First-principles data

formula	symmetry	system	method	result	measured
Mg2IrSi2	P4/mbm, #127	V_Si^{0} defect, 40-atom simulation cell	HSE	DOS within ~0.4 eV of E_F 0.193 states/eV per atom	-
ilmenite MgTiO3	-	-	r²SCAN	computed largest energy gap near the Fermi level 4.062 eV; computed ε(lowest unoccupied) − ε(highest occupied) 4.062 eV	band gap = 3.7 eV (geikielite)
Ti2Rh6B(111) slab	Fm-3m, #225	9.0 Å thick layer	PET-OMat-S (machine-learned potential)	surface energy 2.06 J/m2	-
Pt7Zn2	P-31m, #162	-	LDA	DOS within ~0.4 eV of E_F 0.727 states/eV per atom	-